Al3 Ni2 [#164], O at a vacancy of Ni near Ni on Al's site, replacing one 1a Al atom; DFT (r2SCAN) (remark: it's magnetic in only some functionals); distance of the O defect from the nearest ideal Ni lattice position: 1.14 Å